Crystal  Symmetry  System  Method  Remark  Result  lab value
MnSTe  P-6m2  at the lattice parameters of ReSTe  r²SCAN  -  density of states within about 0.2 eV of the Fermi energy 0.403 states/eV per atom; spin polarization around the Fermi energy 58.16 %; largest local spin magnetic moment μ_spin 3.406 Bohr magnetons  -
ordered Hf0.8Zr0.2N  I4/mmm  -  LDA  -  density of states within about 0.2 eV of the Fermi energy 0.299 states/eV per atom  -
La2AgCuSi2  P-6m2  under uniaxial strain of +1.6% in the [0001] direction  PBE+D3  -  density of states within about 0.2 eV of the Fermi energy 0.671 states/eV per atom; total energy per atom referenced to zero strain 1.528 meV/atom; axial stress under uniaxial loading (tensile positive) 1.176 GPa  -
NbOS  Pmn21  -  SCAN  -  density of states within about 0.2 eV of the Fermi energy 0.439 states/eV per atom  -
L10 AuAg  P4/mmm  +1.5% uniaxial strain along [100]  LDA  -  density of states within about 0.2 eV of the Fermi energy 0.291 states/eV per atom; mean Fermi velocity ⟨vF⟩ 12.21 10⁵ m/s  -
TiNi4Al  F-43m  (001) plane strained biaxially by -2.4%  LDA  -  density of states within about 0.2 eV of the Fermi energy 0.869 states/eV per atom  -
CsCl-type RuGa  -  -  r²SCAN  -  density of states within about 0.2 eV of the Fermi energy 0.860 states/eV per atom; mean Fermi velocity ⟨vF⟩ 4.965 10⁵ m/s; Hill shear modulus 103.2 GPa; isotropic Young's modulus in the Voigt–Reuss–Hill (VRH) scheme 268.9 GPa; elastic tensor component C11 332.1 GPa; elastic tensor component C12 173.6 GPa  -
LaSi  Cmcm  -  r2SCAN+D4  -  density of states within about 0.2 eV of the Fermi energy 0.819 states/eV per atom; mean Fermi velocity ⟨vF⟩ 3.287 10⁵ m/s  -
hcp Mg  -  -  RPBE  -  density of states within about 0.2 eV of the Fermi energy 0.407 states/eV per atom; mean Fermi velocity ⟨vF⟩ 9.772 10⁵ m/s  -
B2 MnPd  -  -  BLYP  not the ground state  density of states within about 0.2 eV of the Fermi energy 0.574 states/eV per atom; spin polarization around the Fermi energy -54.92 %; largest local spin magnetic moment μ_spin 3.914 Bohr magnetons  MnPd (P4/mmm): ordered moment 4.4 μB (for Mn, neutron diffraction)
HfNbSe4  P2/m  at 2 GPa  PBE+D3(BJ)  -  density of states within about 0.2 eV of the Fermi energy 0.421 states/eV per atom  -
TaMoS3Se  P3m1  (0001) plane strained biaxially by +2%  PBE+D3(BJ)  -  density of states within about 0.2 eV of the Fermi energy 0.424 states/eV per atom; total energy per atom referenced to zero strain 10.94 meV/atom; mean biaxial stress (tension positive) 4.752 GPa  -